Ba5Pb3 [I4/mcm] (r2SCAN structure) was studied in r²SCAN with spin–orbit coupling (remark: the structure isn't fully relaxed), where its product ρλ of resistivity and mean free path (constant mean free path, along a) equals 89.1 ×10⁻¹⁶ Ω m², its product ρλ of resistivity and mean free path (constant mean free path, along c) equals 240 ×10⁻¹⁶ Ω m² and its product ρλ of resistivity and mean free path (constant mean free path, from the conductivity's mean over directions) equals 113 ×10⁻¹⁶ Ω m².

Within LAK, HfRuSi [Ima2] (r2SCAN structure, axes c < a < b) is found to have a product ρλ of resistivity and mean free path (constant mean free path, along a) of 15.4 ×10⁻¹⁶ Ω m², a product ρλ of resistivity and mean free path (constant mean free path, along b) of 86.0 ×10⁻¹⁶ Ω m², a product ρλ of resistivity and mean free path (constant mean free path, along c) of 59.5 ×10⁻¹⁶ Ω m² and a product ρλ of resistivity and mean free path (constant mean free path, from the conductivity's mean over directions) of 32.2 ×10⁻¹⁶ Ω m².

K2Ni12As7 [P-6] (r2SCAN structure) was studied in PBEsol, where its product ρλ of resistivity and mean free path (constant mean free path, along a) equals 41.3 ×10⁻¹⁶ Ω m², its product ρλ of resistivity and mean free path (constant mean free path, along c) equals 10.5 ×10⁻¹⁶ Ω m² and its product ρλ of resistivity and mean free path (constant mean free path, from the conductivity's mean over directions) equals 20.9 ×10⁻¹⁶ Ω m².

Within HSE06, LaRu2P2 [I4/mmm] (r2SCAN structure) is found to have a product ρλ of resistivity and mean free path (constant mean free path, along a) of 18.5 ×10⁻¹⁶ Ω m², a product ρλ of resistivity and mean free path (constant mean free path, along c) of 9.57 ×10⁻¹⁶ Ω m² and a product ρλ of resistivity and mean free path (constant mean free path, from the conductivity's mean over directions) of 14.1 ×10⁻¹⁶ Ω m².

cubic Laves phase TaBe2 (r2SCAN structure) was studied in r2SCAN, where its product ρλ of resistivity and mean free path (constant mean free path) equals 16.2 ×10⁻¹⁶ Ω m².

Within LAK, rock-salt titanium carbide (r2SCAN structure) is found to have a product ρλ of resistivity and mean free path (constant mean free path) of 23.0 ×10⁻¹⁶ Ω m².

Within HSE06, Zr6PtSb2 [P-62m] (r2SCAN structure) is found to have a product ρλ of resistivity and mean free path (constant mean free path, along a) of 76.7 ×10⁻¹⁶ Ω m², a product ρλ of resistivity and mean free path (constant mean free path, along c) of 7.39 ×10⁻¹⁶ Ω m² and a product ρλ of resistivity and mean free path (constant mean free path, from the conductivity's mean over directions) of 18.6 ×10⁻¹⁶ Ω m².

BaRh2Si2 [P2_1/c] (r2SCAN structure, axes b < c < a) was studied in r2SCAN, where its product ρλ of resistivity and mean free path (constant mean free path, from the conductivity's mean over directions) equals 35.1 ×10⁻¹⁶ Ω m².

B2 TiRh was studied in r²SCAN with spin–orbit coupling (remark: not checked against measurements; the phonons aren't converged; the lattice has imaginary phonons at 295 K in one or more functionals), where its product ρλ of resistivity and mean free path (constant mean free path) equals 5.50 ×10⁻¹⁶ Ω m².

Within PBEsol, SrCu [P6_3/mmc] (r2SCAN structure) (remark: without dispersion, so weakly bound layers or chains may lie too far apart) is found to have a product ρλ of resistivity and mean free path (constant mean free path, along a) of 21.6 ×10⁻¹⁶ Ω m², a product ρλ of resistivity and mean free path (constant mean free path, along c) of 18.6 ×10⁻¹⁶ Ω m² and a product ρλ of resistivity and mean free path (constant mean free path, from the conductivity's mean over directions) of 20.5 ×10⁻¹⁶ Ω m².

TaPtTe5 [Cmcm] (r2SCAN structure, axes a < b < c) was studied in r²SCAN with spin–orbit coupling (remark: without dispersion, so weakly bound layers or chains may lie too far apart), where its product ρλ of resistivity and mean free path (constant mean free path, along a) equals 24.8 ×10⁻¹⁶ Ω m², its product ρλ of resistivity and mean free path (constant mean free path, along b) equals 472 ×10⁻¹⁶ Ω m², its product ρλ of resistivity and mean free path (constant mean free path, along c) equals 41.8 ×10⁻¹⁶ Ω m² and its product ρλ of resistivity and mean free path (constant mean free path, from the conductivity's mean over directions) equals 45.2 ×10⁻¹⁶ Ω m².

Within r²SCAN with spin–orbit coupling, D022 NbPd3 [I4/mmm] (remark: not checked against measurements) is found to have a product ρλ of resistivity and mean free path (constant mean free path, along a) of 11.7 ×10⁻¹⁶ Ω m², a product ρλ of resistivity and mean free path (constant mean free path, along c) of 19.6 ×10⁻¹⁶ Ω m² and a product ρλ of resistivity and mean free path (constant mean free path, averaged over directions) of 13.5 ×10⁻¹⁶ Ω m².

SrCo2Al9 [P6/mmm] (r2SCAN structure) was studied in LAK, where its product ρλ of resistivity and mean free path (constant mean free path, along a) equals 43.9 ×10⁻¹⁶ Ω m², its product ρλ of resistivity and mean free path (constant mean free path, along c) equals 23.6 ×10⁻¹⁶ Ω m² and its product ρλ of resistivity and mean free path (constant mean free path, from the conductivity's mean over directions) equals 34.1 ×10⁻¹⁶ Ω m².

Within r2SCAN, Hf2PdSb3 [P-4m2] (r2SCAN structure) is found to have a product ρλ of resistivity and mean free path (constant mean free path, along a) of 14.6 ×10⁻¹⁶ Ω m², a product ρλ of resistivity and mean free path (constant mean free path, along c) of 56.7 ×10⁻¹⁶ Ω m² and a product ρλ of resistivity and mean free path (constant mean free path, from the conductivity's mean over directions) of 19.4 ×10⁻¹⁶ Ω m².

Within r2SCAN, InTaSe2 [P-6m2] (r2SCAN structure) (remark: the lattice has imaginary phonons at 295 K in one or more functionals) is found to have a product ρλ of resistivity and mean free path (constant mean free path, along a) of 19.4 ×10⁻¹⁶ Ω m², a product ρλ of resistivity and mean free path (constant mean free path, along c) of 34.5 ×10⁻¹⁶ Ω m² and a product ρλ of resistivity and mean free path (constant mean free path, from the conductivity's mean over directions) of 22.7 ×10⁻¹⁶ Ω m².

MoTe2 [P21/m] (r2SCAN structure, axes b < a < c) was studied in HSE06 (remark: without dispersion, so weakly bound layers or chains may lie too far apart; its Fermi surface is small, so slight doping could change this greatly), where its product ρλ of resistivity and mean free path (constant mean free path, from the conductivity's mean over directions) equals 204 ×10⁻¹⁶ Ω m².